CdAl$_4$P$_4$Se [No. 8] | r2SCAN+rVV10 | formation energy per atom -0.7 eV per atom
Lu$_2$Fe$_3$Al(0001) surface [No. 166] | RPBE | RPBE adsorption energy of O -1.792 eV
NaZr$_3$Te$_6$ [No. 162] | rev-vdW-DF2 | formation energy per atom -0.9 eV per atom
Ta$_3$W$_2$Os(021) surface [No. 65] | r2SCAN | surface energy σ 3.5 J m⁻²
Ca$_2$AgZn$_3$(001) surface [No. 8] | r2SCAN | surface energy σ 0.7 J m⁻²
Ra$_5$Si$_2$N$_6$ [No. 19] | r2SCAN | shear modulus 23 GPa | Young's modulus E 60 GPa
NaBaSn [No. 62] | r2SCAN+rVV10 (remark: the magnetic order is undecided) | maximum magnetic moment on an individual atom 0.19 μB | magnetisation μ$_{0M}$ 0.00 T | magnitude of the spin polarization at the Fermi level 0.00 % | energy of the lowest non-ferromagnetic order relative to the ferromagnetic state 0.0 meV per magnetic atom
YHf$_3$N [No. 221] | r2SCAN | calculated density 10.96 g/cm3 | formation energy ΔE$_{cp}$ relative to the most competing phases 286 meV/atom | crystal binding energy relative to isolated atoms 6.15 eV per atom | DOS at E$_F$ 0.95 per eV per atom